Within PBEsol, Ba2O4Pd in Cmmm is found to have a bulk modulus of 86 GPa.
As4CdGa4Te in R3m was studied in PET-OMat-S+D3(BJ) (machine-learned potential), where its bulk modulus equals 58 GPa.
AgAl3Si2Y3 in P-62m was studied in HSE06, where its bulk modulus equals 90 GPa.
GeMgSr in Pnma was studied in PET-OMAD-S (machine-learned potential), where its bulk modulus equals 40 GPa.